{"formula": "Pb4CdS5", "sg": "R-3m", "xc": "PET-OMAD-S (machine-learned potential)", "lowest optical phonon at the zone centre (negative if imaginary) [cm⁻¹]": 33.62}
{"formula": "RbCaH2F", "sg": "P4/mmm", "xc": "PBEsol", "lowest optical phonon at the zone centre (negative if imaginary) [cm⁻¹]": 65.24, "mean electronic relative permittivity": 2.894, "long-wavelength refractive index (mean over directions)": 1.701, "birefringence (extraordinary less ordinary index)": -0.040}
{"formula": "SrClBr", "sg": "R-3m", "case": "at the lattice parameters of BaClBr", "xc": "r2SCAN", "lowest optical phonon at the zone centre (negative if imaginary) [cm⁻¹]": 47.51}
{"formula": "hexagonal Mn3Sn", "sg": "P63/mmc", "xc": "PBEsol", "lowest optical phonon at the zone centre (negative if imaginary) [cm⁻¹]": 84.86}
{"formula": "Ca2Cu2Sn", "sg": "Cmmm", "case": "on the lattice of Y2Cu2Sn", "xc": "PBEsol", "lowest optical phonon at the zone centre (negative if imaginary) [cm⁻¹]": 91.77}
{"formula": "InAl5As4Bi2", "sg": "P3m1", "xc": "PET-OMAD-S (machine-learned potential)", "lowest optical phonon at the zone centre (negative if imaginary) [cm⁻¹]": 20.59}
{"formula": "SrCuP", "sg": "P6_3/mmc", "case": "at the lattice parameters of BaCuP", "xc": "PET-MAD-S 1.6 (machine-learned potential)", "lowest optical phonon at the zone centre (negative if imaginary) [cm⁻¹]": 75.31}
{"formula": "LaCuSe2", "sg": "R-3m", "xc": "PBEsol", "lowest optical phonon at the zone centre (negative if imaginary) [cm⁻¹]": 50.28}
{"formula": "LaAg2Al2", "sg": "I4/mmm", "case": "+1% uniaxial strain parallel to [110]", "xc": "HSE06", "lowest optical phonon at the zone centre (negative if imaginary) [cm⁻¹]": 56.18}
{"formula": "Hg3Zn2Te5", "sg": "I-4m2", "case": "+1.2% uniaxial strain parallel to [001]", "xc": "Stillinger-Weber (force field)", "lowest optical phonon at the zone centre (negative if imaginary) [cm⁻¹]": 30.18}
{"formula": "Ba3SnS4", "sg": "Pmm2", "case": "under an applied pressure of 2 GPa", "xc": "PBEsol", "lowest optical phonon at the zone centre (negative if imaginary) [cm⁻¹]": 40.95}
{"formula": "BaAu2SiTe3Se", "sg": "P1", "case": "under uniaxial strain of +1.6% in the [100] direction, other dimensions fixed", "xc": "PBEsol", "lowest optical phonon at the zone centre (negative if imaginary) [cm⁻¹]": 22.16}
{"formula": "In2Ga2S3Se", "sg": "P3m1", "case": "under an applied pressure of 4.5 GPa", "xc": "r²SCAN+D3(BJ)", "lowest optical phonon at the zone centre (negative if imaginary) [cm⁻¹]": 32.85}
{"formula": "TaMoN2", "sg": "P321", "xc": "PBEsol", "lowest optical phonon at the zone centre (negative if imaginary) [cm⁻¹]": 105.2}
{"formula": "SnGeSi4", "sg": "I-4m2", "xc": "PET-OMAD-S (machine-learned potential)", "lowest optical phonon at the zone centre (negative if imaginary) [cm⁻¹]": 70.61, "mean lattice thermal conductivity at 300 K [W/(m K)]": 27.80, "lattice thermal conductivity across the c axis at 300 K [W/(m K)]": 32.05, "lattice thermal conductivity along the c axis at 300 K [W/(m K)]": 19.29, "mean lattice thermal conductivity at 300 K with a single isotope of each element [W/(m K)]": 30.51}
{"formula": "VNi", "sg": "P4/mmm", "xc": "PBEsol", "lowest optical phonon at the zone centre (negative if imaginary) [cm⁻¹]": 207.3}
{"formula": "CsSnCl3", "sg": "I4/mcm", "case": "at the lattice parameters of CsSnBr3", "xc": "PBEsol0", "lowest optical phonon at the zone centre (negative if imaginary) [cm⁻¹]": -140.6}
{"formula": "CuAl3P2Se2", "sg": "P-4m2", "case": "(001) plane strained biaxially by +2%, remaining dimensions unchanged", "xc": "r2SCAN", "lowest optical phonon at the zone centre (negative if imaginary) [cm⁻¹]": 66.73}
{"formula": "LiAsCO", "sg": "Cmcm", "xc": "r²SCAN+D3(BJ)", "lowest optical phonon at the zone centre (negative if imaginary) [cm⁻¹]": 75.42, "mean electronic relative permittivity": 3.872, "long-wavelength refractive index (mean over directions)": 1.968}
{"formula": "GaAl3BAs5", "sg": "R3m", "case": "biaxial ε_∥ = +1.5%, (0001) plane", "xc": "GFN1-xTB (tight binding)", "lowest optical phonon at the zone centre (negative if imaginary) [cm⁻¹]": 33.61}
{"formula": "CdSiBr6", "sg": "R-3", "xc": "r2SCAN", "lowest optical phonon at the zone centre (negative if imaginary) [cm⁻¹]": 47.97, "mean electronic relative permittivity": 4.754, "long-wavelength refractive index (mean over directions)": 2.180}
{"formula": "In3P2Bi", "sg": "I-4m2", "xc": "r2SCAN", "remark": "doubtful: differences from other cells or methods may come from unequal k-meshes, smearings or other settings", "lowest optical phonon at the zone centre (negative if imaginary) [cm⁻¹]": 33.40}
{"formula": "Ta2TiSi3C6", "sg": "P3m1", "xc": "HSE06", "lowest optical phonon at the zone centre (negative if imaginary) [cm⁻¹]": 53.11}
{"formula": "GeAs2Te4", "sg": "R-3m", "case": "under uniaxial strain of -3.6% in the [1-100] direction, other dimensions fixed", "xc": "LDA", "lowest optical phonon at the zone centre (negative if imaginary) [cm⁻¹]": 14.83}